Relaxed structures from a DFT study of an O vacancy holding one H in amorphous In-Sc oxide (In:Sc = 5:1)

They can include metastable forms and reference structures, such as a clean host or a free molecule. Learned potentials proposed many of the starting structures, and made any amorphous part.

A periodic cell (In50O90Sc10), relaxed in r2SCAN:
150
Lattice="12.5584 0 0 0 12.5584 0 0 0 12.5584" pbc="T T T"
In 7.914 10.905 0.043
O 1.549 12.186 0.128
O 4.66 2.377 0.19
O 6.793 5.206 0.297
In 10.915 12.072 0.48
O 6.1 11.768 0.879
In 6.87 7.338 1.014
O 2.608 7.417 1.306
O 7.685 9.233 1.365
O 12.216 10.811 1.415
O 10.996 4.826 1.464
O 10.454 8.397 1.484
Sc 12.481 8.842 1.468
O 3.664 10.619 1.597
O 2.402 1.515 1.839
O 8.38 2.577 1.752
O 9.25 11.73 1.821
In 0.633 5.054 1.9
In 3.925 5.748 1.907
In 1.656 11.486 2.094
In 7.276 4.263 2.193
In 7.685 0.592 2.266
O 11.265 1.174 2.25
In 10.363 3.04 2.332
In 4.249 2.398 2.379
O 5.253 7.344 2.414
O 8.156 6.174 2.533
In 10.317 6.567 2.456
O 12.533 6.974 2.558
O 5.25 4.232 2.654
In 3.434 8.785 2.659
O 2.457 4.633 2.837
O 5.725 1.024 2.888
In 0.666 1.622 3.009
O 1.401 9.467 3.075
In 8.503 9.79 3.135
In 4.977 11.596 3.095
O 0.021 3.621 3.374
O 7.085 11.312 3.581
O 0.219 12.156 3.74
In 10.587 12.322 3.804
O 2.899 11.932 3.922
O 4.744 9.721 4.095
O 8.716 0.851 4.229
O 10.152 10.312 4.203
O 10.063 3.528 4.284
O 3.095 7.407 4.315
In 0.997 7.599 4.304
Sc 5.764 7.955 4.313
O 3.943 2.553 4.479
O 7.4 3.978 4.517
O 10.228 6.277 4.496
O 7.707 8.299 4.552
Sc 1.874 3.956 4.768
In 8.152 6.076 4.838
O 1.48 1.91 4.895
O 5.762 6.033 5.043
In 1.408 10.875 5.049
In 5.338 3.959 5.1
Sc 11.384 4.689 5.206
O 0.644 5.787 5.197
In 7.18 12.284 5.436
In 3.258 0.883 5.598
In 8.706 2.637 5.564
O 0.209 9.156 5.581
O 5.027 12.244 5.593
O 3.326 4.561 6.029
O 10.937 12.301 6.023
In 3.92 6.663 6.123
In 10.828 10.108 6.15
O 0.412 3.633 6.34
In 4.712 10.29 6.341
In 12.509 1.578 6.394
O 5.402 8.319 6.351
O 1.394 12.421 6.506
O 7.1 10.645 6.712
O 10.509 2.406 6.768
Sc 7.621 8.629 6.816
O 7.908 1.078 6.857
O 8.031 6.579 6.914
O 9.663 8.675 7.001
O 2.624 9.911 6.979
O 10.933 5.328 7.125
O 5.7 3.377 7.292
O 2.185 7.102 7.297
In 0.591 5.445 7.422
Sc 0.923 8.727 7.527
O 8.227 3.81 7.552
O 3.478 1.598 7.656
In 9.886 0.587 7.764
O 4.706 5.737 7.884
Sc 3.763 3.621 7.964
In 6.763 5.319 7.977
O 11.934 10.256 7.964
Sc 10.155 7.059 8.159
O 12.281 7.175 8.344
O 12.083 0.953 8.414
In 0.73 11.784 8.38
In 7.129 2.227 8.539
In 10.165 3.828 8.478
O 4.866 10.857 8.458
O 1.993 4.635 8.745
O 7.339 8.821 8.785
O 9.164 11.486 8.822
In 7.041 10.996 8.908
In 4.145 0.239 9.08
In 3.177 6.435 9.051
Sc 3.313 9.756 9.214
O 9.234 1.955 9.319
O 6.267 0.499 9.39
O 9.458 5.659 9.445
O 1.379 9.152 9.442
O 2.396 11.673 9.549
Sc 10.629 10.497 9.721
O 4.29 8.028 9.752
O 10.589 8.513 9.91
O 11.705 3.584 9.972
O 4.035 3.742 10.013
O 6.479 5.812 10.058
In 12.298 1.574 10.418
In 0.08 7.642 10.425
In 6.372 8.08 10.415
O 12.192 11.685 10.408
O 1.906 6.53 10.734
O 6.901 2.839 10.764
O 1.689 2.147 10.863
In 2.145 4.258 10.942
O 6.607 10.374 10.971
In 8.247 5.458 11.132
O 4.274 0.007 11.264
In 1.266 10.674 11.312
In 9.001 2.075 11.395
O 3.162 9.721 11.377
In 5.398 4.243 11.504
In 6.045 1.012 11.693
In 11.378 4.634 11.784
O 11.345 6.673 11.783
O 8.119 7.477 11.76
O 9.85 10.529 11.764
O 10.909 1.273 11.942
O 9.42 3.993 11.95
In 3.35 7.592 11.921
In 10.01 8.342 11.972
O 0.328 8.953 12.086
O 7.978 0.538 12.287
In 2.824 1.209 12.299
O 3.818 5.387 12.344
O 5.358 8.249 12.301
In 4.822 10.554 12.302
O 0.766 4.333 12.519

A periodic cell (HIn50O89Sc10, charge +1), relaxed in r2SCAN:
150
Lattice="12.5584 0 0 0 12.5584 0 0 0 12.5584" pbc="T T T"
In 7.919 10.911 0.007
O 1.574 12.166 0.113
O 4.66 2.366 0.199
O 6.792 5.214 0.312
In 10.901 12.106 0.474
O 6.142 11.853 0.826
In 6.874 7.347 1.023
O 2.595 7.402 1.32
O 7.689 9.25 1.348
O 12.209 10.829 1.397
O 11.015 4.793 1.486
Sc 12.452 8.858 1.509
O 10.437 8.359 1.56
O 3.695 10.618 1.632
O 8.22 2.508 1.678
O 2.36 1.507 1.838
O 9.226 11.759 1.819
In 0.648 5.062 1.911
In 3.933 5.743 1.91
In 10.21 2.978 2.112
In 1.652 11.511 2.077
O 11.251 1.191 2.184
In 7.24 4.264 2.202
In 7.571 0.521 2.275
In 4.21 2.39 2.387
O 5.251 7.344 2.429
In 10.319 6.512 2.532
O 8.163 6.161 2.558
O 12.515 6.962 2.594
O 5.228 4.215 2.681
In 3.403 8.771 2.678
O 2.472 4.614 2.833
O 5.637 0.987 2.95
In 0.615 1.648 2.999
O 1.372 9.476 3.083
In 8.495 9.778 3.131
In 4.901 11.576 3.209
O 0.092 3.67 3.458
O 7.026 11.259 3.594
O 0.151 12.187 3.717
In 10.527 12.348 3.764
O 2.833 11.93 3.929
O 10.109 3.313 4.127
O 8.641 0.807 4.21
O 4.67 9.686 4.161
O 10.128 10.335 4.21
O 3.064 7.379 4.336
In 0.973 7.575 4.345
Sc 5.752 7.948 4.325
O 3.892 2.571 4.503
O 7.404 3.966 4.497
O 10.219 6.062 4.57
O 7.702 8.286 4.556
Sc 1.924 3.916 4.764
O 1.457 1.88 4.891
In 8.126 6.06 4.873
In 1.31 10.889 4.992
In 5.333 3.95 5.111
Sc 11.445 4.442 5.064
O 5.765 6.023 5.06
O 0.583 5.77 5.238
In 7.147 12.258 5.448
In 8.701 2.608 5.493
In 3.231 0.871 5.617
O 0.195 9.163 5.597
O 4.982 12.203 5.597
O 10.921 12.344 6.008
O 3.313 4.571 6.06
In 3.908 6.661 6.147
In 10.812 10.15 6.156
In 12.499 1.531 6.375
O 0.408 3.603 6.352
O 5.402 8.303 6.377
In 4.662 10.258 6.395
O 1.384 12.372 6.501
O 10.519 2.481 6.69
O 7.071 10.645 6.744
O 7.909 1.083 6.83
Sc 7.586 8.637 6.814
O 8.039 6.602 6.939
O 9.634 8.73 6.998
O 2.613 9.849 7.107
H 11.005 5.114 7.202
O 5.685 3.371 7.279
O 2.148 7.081 7.329
In 0.614 5.428 7.402
O 8.22 3.834 7.502
Sc 0.898 8.715 7.55
In 9.875 0.619 7.74
O 3.456 1.581 7.668
O 4.711 5.737 7.899
Sc 3.755 3.609 7.978
In 6.769 5.334 7.995
O 11.912 10.26 7.979
O 12.154 7.099 8.309
O 12.061 0.949 8.396
In 10.154 3.865 8.437
Sc 10.032 7.301 8.367
In 0.725 11.777 8.392
In 7.114 2.236 8.501
O 4.859 10.826 8.496
O 1.985 4.625 8.756
O 7.424 8.789 8.815
O 9.162 11.526 8.833
In 7.042 10.998 8.925
In 4.136 0.217 9.088
In 3.182 6.417 9.074
Sc 3.282 9.74 9.24
O 9.239 2.008 9.254
O 6.257 0.504 9.354
O 9.434 5.67 9.41
O 1.32 9.107 9.481
O 2.377 11.652 9.571
O 4.282 8.018 9.78
Sc 10.616 10.552 9.75
O 10.544 8.55 9.933
O 11.676 3.593 9.956
O 4.039 3.754 10.019
O 6.496 5.814 10.078
In 12.302 1.59 10.399
In 0.069 7.595 10.433
In 6.373 8.085 10.427
O 12.185 11.711 10.422
O 6.905 2.845 10.744
O 1.899 6.516 10.752
O 1.687 2.153 10.867
In 2.157 4.256 10.963
O 6.585 10.35 10.967
In 8.267 5.46 11.155
O 4.283 0 11.261
In 9.001 2.08 11.323
In 1.223 10.637 11.335
O 3.132 9.708 11.421
In 5.409 4.24 11.508
In 6.066 1.003 11.685
O 11.278 6.644 11.73
In 11.388 4.61 11.79
O 8.14 7.477 11.775
O 9.87 10.52 11.784
O 10.912 1.316 11.931
In 3.357 7.586 11.938
O 9.421 3.974 11.995
In 10.024 8.354 12.04
O 8.034 0.47 12.09
O 0.225 8.929 12.101
In 2.831 1.202 12.29
O 5.36 8.254 12.319
In 4.814 10.569 12.323
O 3.825 5.383 12.35
O 0.769 4.336 12.534

A periodic cell (HIn50O89Sc10, charge +1), relaxed in HSE06:
150
Lattice="12.5584 0 0 0 12.5584 0 0 0 12.5584" pbc="T T T"
In 7.914 10.914 0.014
O 1.636 12.143 0.121
O 4.654 2.353 0.199
O 6.797 5.223 0.295
In 10.881 12.099 0.503
O 6.143 11.817 0.818
In 6.879 7.359 1.015
O 2.636 7.413 1.31
O 7.735 9.24 1.359
O 12.221 10.828 1.364
O 10.996 4.777 1.493
O 10.478 8.321 1.503
Sc 12.463 8.854 1.487
O 3.704 10.613 1.636
O 8.239 2.54 1.742
O 2.345 1.553 1.836
O 9.217 11.781 1.835
In 0.648 5.058 1.911
In 3.941 5.744 1.907
In 1.654 11.487 2.07
O 11.244 1.207 2.22
In 10.216 2.987 2.201
In 7.226 4.281 2.183
In 7.575 0.54 2.285
In 4.214 2.378 2.384
O 5.262 7.338 2.42
O 8.163 6.154 2.547
In 10.319 6.515 2.504
O 12.53 6.96 2.584
O 5.225 4.198 2.659
In 3.405 8.775 2.673
O 5.625 0.964 2.913
O 2.464 4.667 2.855
In 0.619 1.638 3.015
O 1.368 9.474 3.054
In 8.444 9.796 3.17
In 4.891 11.57 3.209
O 0.097 3.673 3.451
O 7.014 11.284 3.608
O 0.133 12.182 3.697
In 10.508 12.351 3.793
O 2.814 11.929 3.92
O 4.678 9.684 4.145
O 8.631 0.815 4.228
O 10.132 3.313 4.206
O 10.091 10.344 4.229
In 0.978 7.589 4.328
Sc 5.725 7.934 4.326
O 3.058 7.417 4.352
O 3.904 2.562 4.499
O 7.403 3.978 4.522
O 10.212 6.078 4.531
O 7.673 8.277 4.547
Sc 1.917 3.921 4.759
In 8.123 6.062 4.846
O 1.445 1.884 4.909
O 5.706 6.012 5.029
In 1.275 10.922 4.977
In 5.33 3.945 5.116
Sc 11.463 4.5 5.053
O 0.587 5.798 5.243
In 8.698 2.615 5.526
In 7.13 12.26 5.465
In 3.226 0.876 5.625
O 0.215 9.18 5.587
O 4.963 12.189 5.6
O 10.917 12.325 6.02
O 3.294 4.553 6.064
In 3.895 6.644 6.14
In 10.804 10.134 6.166
O 0.381 3.624 6.336
In 12.492 1.554 6.406
O 5.392 8.301 6.365
In 4.655 10.245 6.394
O 1.379 12.373 6.5
O 7.082 10.638 6.74
O 7.898 1.084 6.832
O 10.503 2.439 6.751
Sc 7.577 8.62 6.812
O 7.976 6.585 6.888
O 9.636 8.701 6.994
O 2.632 9.835 7.134
H 10.992 5.105 7.189
O 5.683 3.371 7.283
O 2.158 7.074 7.333
In 0.629 5.434 7.399
O 8.211 3.822 7.532
Sc 0.921 8.72 7.546
O 3.472 1.577 7.675
In 9.865 0.609 7.75
O 4.702 5.727 7.887
Sc 3.757 3.613 7.981
In 6.758 5.323 7.985
O 11.926 10.252 7.971
O 12.174 7.094 8.315
O 12.084 0.941 8.413
Sc 10.079 7.314 8.388
In 0.732 11.77 8.389
In 7.111 2.226 8.511
In 10.141 3.855 8.454
O 4.868 10.817 8.488
O 1.979 4.623 8.753
O 7.404 8.788 8.804
O 9.176 11.516 8.834
In 7.048 10.986 8.92
In 4.151 0.197 9.076
In 3.191 6.41 9.069
Sc 3.292 9.734 9.238
O 6.263 0.49 9.341
O 9.22 1.991 9.269
O 9.437 5.687 9.383
O 1.341 9.089 9.474
O 2.389 11.64 9.552
O 4.286 8.003 9.781
Sc 10.634 10.565 9.764
O 10.563 8.572 9.934
O 11.647 3.577 9.974
O 4.023 3.795 10.025
O 6.506 5.814 10.057
In 12.3 1.594 10.406
In 0.105 7.596 10.44
In 6.373 8.087 10.418
O 12.218 11.685 10.412
O 6.876 2.831 10.739
O 1.928 6.514 10.749
O 1.663 2.173 10.916
In 2.154 4.268 10.969
O 6.6 10.355 10.964
In 8.267 5.474 11.126
O 4.286 0.017 11.247
In 9.002 2.072 11.328
In 1.248 10.637 11.334
O 3.156 9.708 11.412
In 5.41 4.244 11.504
In 6.058 1.007 11.679
O 11.276 6.643 11.676
In 11.373 4.617 11.794
O 8.143 7.475 11.765
O 9.86 10.525 11.789
O 10.902 1.264 11.911
O 9.409 3.981 11.941
In 3.382 7.585 11.933
In 10.02 8.349 12.014
O 0.277 8.921 12.096
O 8.009 0.509 12.151
In 2.835 1.207 12.295
O 5.38 8.255 12.306
In 4.815 10.576 12.315
O 3.841 5.383 12.362
O 0.755 4.389 12.525

A periodic cell (In50O90Sc10), relaxed in HSE06:
150
Lattice="12.5584 0 0 0 12.5584 0 0 0 12.5584" pbc="T T T"
In 7.902 10.9 0.068
O 1.589 12.169 0.15
O 4.648 2.374 0.17
O 6.802 5.209 0.28
In 10.898 12.04 0.5
O 6.092 11.626 0.946
In 6.878 7.347 1.008
O 2.642 7.42 1.294
O 10.506 8.342 1.428
Sc 12.499 8.823 1.448
O 7.766 9.199 1.38
O 12.223 10.796 1.392
O 10.987 4.81 1.471
O 3.632 10.6 1.583
O 2.401 1.565 1.839
O 8.405 2.606 1.807
O 9.224 11.757 1.806
In 0.639 5.047 1.897
In 3.937 5.746 1.902
In 1.647 11.453 2.108
In 7.276 4.278 2.174
In 7.705 0.622 2.291
O 11.272 1.179 2.304
In 4.268 2.384 2.372
In 10.384 3.043 2.391
In 10.319 6.56 2.442
O 5.264 7.336 2.404
O 8.159 6.167 2.524
O 5.257 4.216 2.621
O 12.546 6.962 2.556
In 3.428 8.784 2.653
O 5.722 0.989 2.825
O 2.454 4.69 2.861
In 0.687 1.609 3.034
O 1.392 9.444 3.046
In 5.003 11.561 3.016
In 8.458 9.807 3.179
O 0.042 3.617 3.361
O 7.087 11.335 3.616
O 0.23 12.144 3.742
In 10.589 12.333 3.848
O 2.907 11.921 3.928
O 4.763 9.724 4.056
O 8.716 0.857 4.248
O 10.125 10.33 4.21
O 10.099 3.517 4.339
O 3.091 7.445 4.334
In 0.999 7.614 4.293
Sc 5.737 7.949 4.309
O 4.003 2.532 4.471
O 7.407 3.993 4.537
O 10.209 6.272 4.473
O 7.68 8.292 4.552
Sc 1.852 3.982 4.765
In 8.141 6.082 4.823
O 1.494 1.93 4.913
O 5.719 6.027 5.019
In 5.345 3.961 5.105
In 1.42 10.902 5.079
Sc 11.38 4.732 5.225
O 0.638 5.815 5.208
In 7.158 12.286 5.464
In 3.274 0.895 5.593
In 8.715 2.643 5.581
O 0.215 9.172 5.57
O 5.021 12.246 5.655
O 3.316 4.546 6.023
O 10.921 12.28 6.042
In 3.908 6.652 6.116
In 10.823 10.095 6.152
O 0.396 3.657 6.331
O 5.385 8.329 6.334
In 4.697 10.288 6.33
In 12.527 1.611 6.44
O 1.377 12.452 6.523
O 7.116 10.643 6.724
O 10.512 2.387 6.808
Sc 7.608 8.622 6.816
O 7.91 1.086 6.853
O 7.981 6.574 6.884
O 2.609 9.936 6.932
O 9.66 8.656 6.993
O 10.938 5.335 7.142
O 5.701 3.388 7.299
O 2.197 7.112 7.303
In 0.597 5.46 7.423
Sc 0.931 8.735 7.516
O 8.226 3.807 7.562
O 3.489 1.606 7.663
In 9.881 0.582 7.773
O 4.699 5.734 7.872
Sc 3.762 3.631 7.96
In 6.757 5.314 7.973
O 11.942 10.253 7.959
Sc 10.18 7.071 8.178
O 12.292 7.184 8.344
O 12.091 0.949 8.441
In 0.725 11.781 8.386
In 7.128 2.227 8.528
In 10.153 3.829 8.49
O 4.863 10.839 8.454
O 1.982 4.639 8.736
O 7.325 8.819 8.783
O 9.17 11.488 8.833
In 7.044 10.985 8.911
In 4.144 0.215 9.05
In 3.184 6.431 9.046
Sc 3.319 9.748 9.23
O 9.211 1.946 9.331
O 6.254 0.502 9.363
O 9.447 5.667 9.428
O 1.4 9.14 9.421
O 2.4 11.662 9.534
Sc 10.636 10.505 9.733
O 4.293 8.015 9.756
O 10.602 8.53 9.908
O 11.673 3.566 9.992
O 4.012 3.79 10.016
O 6.487 5.813 10.043
In 12.283 1.576 10.435
In 0.106 7.647 10.422
In 6.375 8.075 10.408
O 12.214 11.658 10.409
O 6.874 2.855 10.732
O 1.929 6.531 10.726
O 1.657 2.159 10.913
In 2.131 4.265 10.938
O 6.618 10.39 10.972
In 8.247 5.457 11.115
O 4.277 0.016 11.255
In 1.282 10.678 11.325
In 8.989 2.051 11.4
O 3.176 9.719 11.362
In 5.391 4.266 11.493
In 6.018 1.062 11.621
O 11.337 6.662 11.716
O 8.122 7.467 11.749
In 11.362 4.636 11.79
O 9.832 10.525 11.769
O 10.879 1.214 11.931
O 9.409 3.978 11.91
In 3.37 7.585 11.918
In 10.005 8.33 11.95
O 0.373 8.942 12.075
O 7.889 0.573 12.32
In 2.822 1.209 12.309
O 5.376 8.246 12.286
In 4.819 10.554 12.286
O 3.834 5.396 12.354
O 0.756 4.379 12.507

A periodic cell (HIn50O89Sc10, charge +1), relaxed in r2SCAN:
150
Lattice="12.5584 0 0 0 12.5584 0 0 0 12.5584" pbc="T T T"
O 4.679 2.357 0.162
O 6.8 5.189 0.299
In 10.958 12.156 0.443
O 6.238 11.931 0.754
In 6.888 7.337 1.04
O 2.613 7.326 1.31
O 7.667 9.268 1.328
O 11.054 4.82 1.445
O 8.225 2.45 1.606
O 10.415 8.41 1.626
O 12.236 11.044 1.618
Sc 12.415 9.015 1.654
O 3.813 10.577 1.673
O 2.339 1.444 1.812
In 4.021 5.713 1.827
O 9.224 11.786 1.793
In 0.683 5.128 1.859
In 1.866 11.562 1.909
In 10.242 2.98 2.001
O 11.272 1.194 2.116
In 7.286 4.22 2.172
In 7.524 0.489 2.268
In 4.223 2.346 2.327
O 8.169 6.146 2.522
In 10.345 6.506 2.49
O 5.232 7.357 2.456
O 5.269 4.165 2.658
O 2.547 4.537 2.66
O 12.549 6.992 2.728
In 3.279 8.675 2.761
O 5.605 0.932 2.955
In 0.614 1.689 3.026
O 1.409 9.68 2.978
In 8.542 9.739 3.094
In 4.873 11.538 3.329
O 0.13 3.677 3.366
O 7.01 11.185 3.614
In 10.434 12.335 3.657
O 2.749 12.108 3.846
O 10.049 3.325 4.006
O 12.482 0.016 4.168
O 8.596 0.788 4.19
O 4.524 9.634 4.233
O 10.181 10.312 4.161
Sc 5.816 7.999 4.317
O 3.883 2.529 4.436
O 2.795 7.289 4.38
O 7.416 3.943 4.481
O 10.219 6.032 4.502
O 7.765 8.278 4.541
Sc 2.094 3.931 4.568
In 0.731 7.302 4.689
In 8.127 6.045 4.83
In 1.275 10.984 4.815
In 5.36 3.948 5.042
O 5.765 6.051 4.973
Sc 11.306 4.413 5.124
O 1.367 2.127 5.163
O 0.706 5.129 5.439
In 8.755 2.583 5.467
In 7.166 12.22 5.461
O 0.268 9.425 5.596
O 4.945 12.166 5.581
In 3.198 0.924 5.661
O 3.432 4.547 5.967
In 12.335 1.146 6.136
In 3.921 6.665 6.098
H 12.191 7.291 6.072
In 10.83 10.08 6.144
O 10.678 12.232 6.117
O 5.434 8.279 6.352
O 10.791 2.621 6.453
In 4.667 10.222 6.455
O 1.47 12.31 6.486
O 7.975 1.067 6.822
O 7.084 10.618 6.751
O 8.033 6.556 6.893
Sc 7.645 8.6 6.851
O 9.686 8.654 7.04
O 11.059 5.261 7.128
O 5.748 3.389 7.261
O 2.161 7.062 7.3
O 2.703 9.756 7.266
O 8.302 3.783 7.438
In 0.568 5.516 7.51
Sc 0.924 8.746 7.553
O 3.529 1.605 7.665
In 9.844 0.498 7.845
Sc 3.801 3.632 7.931
O 4.724 5.74 7.866
In 6.793 5.299 7.962
O 11.917 10.249 8.014
Sc 10.225 7.088 8.246
O 12.044 0.92 8.305
In 10.206 3.832 8.414
In 0.746 11.76 8.382
In 7.149 2.23 8.468
O 12.297 7.174 8.521
O 4.892 10.838 8.526
O 1.987 4.575 8.671
O 7.343 8.779 8.802
O 9.131 11.439 8.939
In 3.197 6.424 9.04
In 7.036 10.965 8.953
In 4.165 0.226 9.085
O 9.302 1.994 9.209
O 6.284 0.512 9.32
Sc 3.323 9.743 9.282
O 9.496 5.62 9.453
O 1.336 9.16 9.548
O 2.402 11.686 9.558
O 4.293 7.995 9.809
Sc 10.646 10.466 9.758
O 11.731 3.583 9.925
O 4.054 3.779 9.972
O 6.534 5.783 10.047
O 10.565 8.489 9.979
In 12.336 1.566 10.33
In 6.392 8.044 10.442
O 12.191 11.731 10.406
In 0.108 7.663 10.56
O 6.955 2.844 10.708
O 1.927 6.506 10.726
O 1.717 2.163 10.795
In 2.173 4.262 10.921
O 6.607 10.309 10.994
In 8.291 5.444 11.156
O 4.328 12.549 11.249
In 9.051 2.087 11.294
In 1.255 10.636 11.277
In 5.443 4.232 11.454
O 3.174 9.718 11.477
In 6.133 0.976 11.642
In 11.422 4.629 11.74
O 8.161 7.448 11.801
O 9.961 10.503 11.836
O 8.12 0.402 11.873
O 10.967 1.358 11.893
O 11.364 6.669 11.874
In 3.38 7.583 11.933
O 9.464 3.964 12.013
In 10.041 8.335 12.068
In 2.868 1.228 12.209
O 0.243 9.033 12.249
O 3.869 5.375 12.29
O 5.387 8.212 12.329
In 4.889 10.543 12.361
O 0.799 4.352 12.494
In 7.991 10.918 12.528
O 1.589 12.199 12.556

A periodic cell (HIn50O89Sc10, charge +1), relaxed in HSE06:
150
Lattice="12.5584 0 0 0 12.5584 0 0 0 12.5584" pbc="T T T"
O 4.672 2.345 0.166
O 6.811 5.196 0.284
In 10.938 12.155 0.48
O 6.243 11.911 0.745
In 6.9 7.348 1.031
O 2.658 7.367 1.3
O 7.726 9.257 1.337
O 11.026 4.802 1.451
O 10.48 8.361 1.574
Sc 12.441 9.004 1.623
O 12.263 11.038 1.58
O 8.233 2.481 1.667
O 3.827 10.58 1.673
O 2.325 1.465 1.813
In 4.012 5.724 1.837
O 9.213 11.809 1.813
In 0.661 5.089 1.873
In 1.881 11.542 1.898
O 11.256 1.198 2.135
In 10.24 2.983 2.082
In 7.262 4.239 2.16
In 7.516 0.506 2.268
In 4.22 2.334 2.324
O 5.255 7.346 2.442
O 8.172 6.137 2.521
In 10.35 6.504 2.489
O 5.253 4.153 2.64
O 2.527 4.594 2.698
O 0.007 6.967 2.722
In 3.283 8.692 2.761
O 5.588 0.913 2.925
In 0.61 1.661 3.033
O 1.407 9.678 2.968
In 8.481 9.764 3.139
In 4.86 11.539 3.333
O 0.121 3.642 3.359
O 6.992 11.213 3.626
In 10.397 12.346 3.69
O 2.72 12.098 3.837
O 10.04 3.336 4.067
O 12.443 0.022 4.178
O 8.574 0.799 4.206
O 4.538 9.633 4.214
O 10.124 10.333 4.19
Sc 5.787 7.976 4.315
O 3.882 2.518 4.434
O 2.805 7.32 4.394
O 7.394 3.954 4.5
O 10.211 6.032 4.493
O 7.73 8.27 4.533
Sc 2.085 3.914 4.576
In 0.752 7.29 4.665
In 8.121 6.041 4.809
In 1.232 10.999 4.8
O 5.707 6.041 4.95
In 5.342 3.948 5.04
O 1.358 2.112 5.167
Sc 11.296 4.43 5.162
O 0.702 5.114 5.437
In 8.733 2.595 5.492
In 7.149 12.224 5.477
O 0.253 9.439 5.595
O 4.926 12.154 5.578
In 3.185 0.923 5.671
O 3.42 4.526 5.974
In 3.913 6.649 6.101
H 12.233 7.29 6.055
O 10.676 12.227 6.142
In 12.325 1.147 6.153
In 10.821 10.076 6.161
O 5.421 8.279 6.342
In 4.659 10.21 6.447
O 10.786 2.613 6.48
O 1.457 12.307 6.479
O 7.097 10.615 6.744
O 7.967 1.071 6.824
O 7.959 6.548 6.846
Sc 7.632 8.586 6.844
O 9.682 8.631 7.032
O 11.08 5.257 7.143
O 5.746 3.389 7.281
O 2.173 7.062 7.308
O 2.715 9.75 7.264
O 8.297 3.779 7.453
In 0.585 5.529 7.501
Sc 0.94 8.752 7.544
O 3.543 1.6 7.67
In 9.837 0.505 7.85
Sc 3.801 3.637 7.941
O 4.714 5.729 7.862
In 6.783 5.29 7.958
O 11.929 10.243 8.016
O 12.05 0.91 8.32
Sc 10.261 7.118 8.28
In 10.199 3.844 8.423
In 0.75 11.757 8.38
In 7.145 2.227 8.475
O 12.317 7.183 8.518
O 4.906 10.827 8.511
O 1.98 4.581 8.671
O 7.335 8.781 8.794
In 7.051 10.956 8.945
O 9.148 11.444 8.946
In 3.206 6.42 9.042
In 4.186 0.206 9.066
O 9.289 1.995 9.206
O 6.299 0.497 9.303
Sc 3.336 9.736 9.273
O 9.486 5.644 9.424
O 1.363 9.148 9.539
O 2.419 11.674 9.529
O 4.304 7.985 9.807
Sc 10.667 10.485 9.773
O 11.7 3.566 9.943
O 4.036 3.821 9.986
O 6.544 5.784 10.034
O 10.583 8.513 9.977
In 12.337 1.569 10.331
In 6.4 8.049 10.433
O 12.231 11.712 10.394
In 0.142 7.661 10.557
O 6.925 2.832 10.7
O 1.958 6.509 10.73
O 1.696 2.183 10.84
In 2.168 4.276 10.931
O 6.626 10.321 10.99
In 8.296 5.458 11.133
O 4.34 0.013 11.225
In 9.063 2.079 11.283
In 1.283 10.631 11.265
In 5.444 4.242 11.454
O 3.206 9.72 11.459
In 6.132 0.981 11.632
In 11.411 4.626 11.746
O 11.359 6.659 11.806
O 8.172 7.449 11.793
O 9.958 10.508 11.846
O 8.107 0.442 11.933
O 10.961 1.304 11.867
In 3.415 7.587 11.929
O 9.454 3.966 11.954
In 10.05 8.329 12.048
In 2.878 1.231 12.204
O 0.285 9.023 12.23
O 3.889 5.383 12.312
O 5.416 8.222 12.315
In 4.897 10.556 12.35
O 0.787 4.389 12.492
In 7.992 10.922 12.532
O 1.668 12.169 12.55
